First-principles data

TaNbO5 (Pmc21), F-on-O substitution (FO) (next to 1 Nb and 2 Ta), 1 in 20 by PBEsol → calculated widest gap near the Fermi level 2.003 eV, calculated gap between filled and empty levels 0.000 eV
BC8 C, substitutional B impurity (BC), 1 in 32 by PBE → calculated widest gap near the Fermi level 2.055 eV, calculated gap between filled and empty levels 0.000 eV [lab value: C (diamond, Fd-3m): band gap = 5.45 eV (undoped)]